First-principles data

| Compound | Space group | Method | Formation energy per atom [eV/atom] |
|---|---|---|---|
| Ni2Pt5Co2Pd | P2/m, #10 | DFT (r2SCAN) | -0.1 |